DFT results

[HSE06 on r²SCAN+rVV10 geometries] polar orthorhombic Hf0.25Zr0.75O2 (space group Pca2₁), stress-free, single Zr24Hf8O64 special quasirandom structure, collective polarization reversal through the Pbcm intermediate with oxygen crossing the cation planes: calculated VBM–CBM gap (at the transition state) = 5.59 eV
[HSE06] wurtzite ZnO:In with 4.17% cation-site substitution and 2.08% of cation sites vacant for charge compensation, unstressed, disorder represented by a single Zn45In2O48 quasirandom cell (remark: this method missed its lab check): calculated VBM–CBM gap (counting any defect levels) = 2.11 eV
[HSE06 on r²SCAN+rVV10 geometries] P21/c-phase ZrO2 doped with silicon (3.12% of cations) and containing uncompensated oxygen vacancies (3.12% of oxygen sites), unstressed, disorder represented by a single Zr31SiO62 quasirandom cell (remark: not checked against measurements): calculated VBM–CBM gap (counting any defect levels) = 1.49 eV
[HSE06 on r²SCAN+rVV10 geometries] antipolar o-ZrO2 (Pbca) with 3.12% Mg cation substitution compensated by 1.56% vacancies on the O sublattice, film constrained in plane to the (001) net of the polar phase, biaxially strained by +3%, own lowest-energy orientation, alloy modeled by one Zr31MgO63 SQS (remark: not checked against measurements): calculated VBM–CBM gap (counting any defect levels) = 5.23 eV
[HSE06] tetragonal (P42/nmc) ZrO2 co-doped with 6.25 at.% Sc and 6.25 at.% V (cation basis), unstressed, disorder represented by a single Zr28Sc2V2O64 quasirandom cell (remark: not checked against measurements; the tetragonal cell is distorted, and is tetragonal only on average): calculated VBM–CBM gap (counting any defect levels) = 4.29 eV
[PBEsol] tetragonal (P42/nmc) HfO2 with Nd on 18.8% of the cation sites and compensating vacancies on 4.69% of the O sites, stress-free, one quasi-random Hf26Nd6O61 cell (remark: not checked against measurements; the tetragonal cell is distorted, and is tetragonal only on average; nearer to cubic than to tetragonal; 4f levels left out): calculated VBM–CBM gap (counting any defect levels) = 3.93 eV
[HSE06 on r²SCAN+rVV10 geometries] Pca2_1 Hf0.5Zr0.5O2:(Y,Ce) with 6.25% Y and 3.12% Ce on the cation sublattice and 1.56% charge-compensating V_O on the O sublattice, unstressed, one Zr15Hf14Y2CeO63 SQS, +P to −P along the lowest unconstrained path located, 32 f.u. switched: calculated VBM–CBM gap (at the transition state) = 3.67 eV
[r²SCAN] rs-ZnO with 66.7 cation% Mg, unstressed, disorder represented by a single Mg32Zn16O48 quasirandom cell (remark: the same calculation in HSE06 missed its lab check): calculated VBM–CBM gap (counting any defect levels) = 3.39 eV
[PBEsol] superlattice of alternating (111) layers of perovskite SrTiO3 and CaZrO3, 3 and 1 cation planes in turn, stress-free, space group R3 (remark: not checked against measurements): calculated VBM–CBM gap = 2.64 eV
[HSE06 on r²SCAN+rVV10 geometries] polar orthorhombic (Pca21) HfO2 with B on 12.5% of the cation sites and compensating vacancies on 3.12% of the O sites, unstressed, one Hf28B4O62 SQS, uniform polarization inversion, polar → tetragonal → reversed polar (remark: the tetragonal structure is no minimum here, so the path may pass by others): calculated VBM–CBM gap (at the transition state) = 5.80 eV
[HSE06 on r²SCAN+rVV10 geometries] antiparallel bilayer HfSe2 with AbC AcB stacking, with -2% biaxial strain applied, stacking notation starts at the bottom, capitals mark anions (remark: not checked against measurements): calculated VBM–CBM gap = 0.91 eV
[G0W0@PBEsol on r²SCAN+rVV10 geometries] rock-salt MgO, (111) film clamped to the lattice of VN, space group R-3m (remark: not checked against measurements): calculated VBM–CBM gap = 8.16 eV